formula; space group; case; theory; remark; result
V₅W₂Cr; #139; (100)-oriented surface, thickness t = 4.2 Å; HISS; -; work function 4.9 eV
Pd3NiCu2; P4/mmm; neutral Pd vacancy (next to 4 Cu and 4 Ni), 24-atom cell; r2SCAN meta-GGA; -; "density of states within about 0.4 eV of the Fermi level 0.852 states/eV per atom; spin polarisation near the Fermi level -49.94 %; net spin moment of the cell 5.443 μB; largest spin moment on one atom 1.027 μB"
MgCd₄S₃Se₂; #1; V_Se⁰ center (next to 2 Cd and 2 Mg), calculated in a cell of 30 atoms; HSE06 hybrid DFT; -; "calculated widest gap near the Fermi level 2.121 eV; calculated gap between filled and empty levels 2.121 eV"
Hf3ZrSe3Te5; P3m1; -; HSE06+D3(BJ); -; density of states within about 0.4 eV of the Fermi level 0.108 states/eV per atom
Cd2HgS2Te; Imm2; -; PET-MAD-S 1.6 (machine-learned potential); -; volume 29 Å³ per atom
PdAu₂Sn₂; #15; Pdᵢ⁰ center, calculated in a cell of 30 atoms; HSE12s; -; density of states within about 0.4 eV of the Fermi level 0.302 states/eV per atom
MoCo2Ni; I-4m2; -; optB86b-vdW; doubtful: it includes the strain energy of another functional's geometry; energy of formation 0.0 eV per atom
Nb₂Ru₂Au; #127; -; r2SCAN meta-GGA; -; density of states within about 0.4 eV of the Fermi level 0.608 states/eV per atom
IrSn; #164; Sb_Sn center, 1 out of 18; r2SCAN meta-GGA; -; substitution energy -0.2 eV
Lu2NBi; P4/nmm; -; r2SCAN meta-GGA; -; volume 22 Å³ per atom
Sr₂MgAu₃Al₄; #115; -; HSE06 hybrid DFT; -; density of states within about 0.4 eV of the Fermi level 0.418 states/eV per atom
K3ScH2F4; C2/m; -; r2SCAN meta-GGA; -; energy of formation -2.5 eV per atom
CrRh₂; #139; (001)-oriented surface, thickness t = 11.0 Å; MS-PBEl; doubtful: it includes the strain energy of another functional's geometry; surface energy 2.2 J/m²
Ti₄AgZn; #123; -; r2SCAN meta-GGA; -; calculated band gap 0.0 eV
Mg₂PdGa₈; #65; Pb_Ga center (site 1 of 3), 1 out of 24; optB88-vdW; doubtful: it includes the strain energy of another functional's geometry; substitution energy 0.4 eV
MgPt₆Sn; #123; Mg_Sn⁰ center, calculated in a cell of 32 atoms; HISS; -; density of states within about 0.4 eV of the Fermi level 0.506 states/eV per atom
Ni₆Zn₂Ge; #189; (10-10)-oriented surface, thickness t = 5.9 Å; HSE06 hybrid DFT; -; calculated band gap 0.0 eV
SrRh₂Zn; #166; (10-10)-oriented surface, thickness t = 7.6 Å; DFT (PBEsol); -; density of states within about 0.2 eV of the Fermi level 1.092 states/eV per atom
Pt₃Ag₂; #139; (110)-oriented surface, thickness t = 5.9 Å; r2SCAN+D3(BJ)+SOC; -; density of states within about 0.2 eV of the Fermi level 1.009 states/eV per atom
CaB₂NbO₆; #148; Bᵢ⁰ center, calculated in a cell of 40 atoms; r2SCAN meta-GGA; -; density of states within about 0.4 eV of the Fermi level 0.360 states/eV per atom
TiVAl₂; #123; (110)-oriented surface, thickness t = 7.7 Å; r2SCAN+rVV10; -; work function 4.2 eV
PbF₃; #225; (001)-oriented surface, thickness t = 9.0 Å; r2SCAN+rVV10+SOC; -; ionization potential 8.5 eV
Ni₅AgIn₉; #157; -; HSE06 hybrid DFT; -; energy of formation -0.2 eV per atom
FePt₂; #189; (10-10)-oriented surface, thickness t = 12.7 Å; r2SCAN meta-GGA; -; net moment 1.4 μB per atom
BaNiGe₂; #166; (10-10)-oriented surface, thickness t = 11.7 Å; r2SCAN meta-GGA; -; "mean distance to the nearest neighbour 2.617 Å; distance between the film's outermost nuclei 10.92 Å; shortest distance between two atoms 2.278 Å"
Ge₄Si₁₁C; #6; V_Si⁰ center (site 8 of 11), calculated in a cell of 32 atoms; r2SCAN+D3(BJ); -; density of states within about 0.4 eV of the Fermi level 0.138 states/eV per atom
AgCuIn2S4; I-42m; (100) surface, 5.6 Å film; HSE06 hybrid DFT; -; calculated band gap 2.5 eV
Ag₂In₂GeO₆; #12; -; HSE06 hybrid DFT; -; "calculated widest gap near the Fermi level 1.960 eV; calculated gap between filled and empty levels 1.960 eV"
La₂Ni₄AlP₃; #115; Hg_Al center, 1 out of 4; DFT (PBEsol); -; density of states within about 0.4 eV of the Fermi level 0.574 states/eV per atom
Sc₂Te₃; #11; (010)-oriented surface, thickness t = 10.1 Å; DFT (PBEsol); -; ionization potential 5.1 eV
Mg₂Pd₃Sn; #164; (10-10)-oriented surface, thickness t = 11.7 Å; r2SCAN meta-GGA; -; density of states within about 0.2 eV of the Fermi level 0.355 states/eV per atom
Ca₂RuGa₃; #194; -; DFT (PBEsol); -; "elastic constant C33 177.7 GPa; elastic constant C44 56.20 GPa; Poisson's ratio (Hill average) 0.239; longitudinal speed of sound in a polycrystal 4.934 km/s; transverse speed of sound in a polycrystal 2.889 km/s; elastic Debye temperature 359.4 K"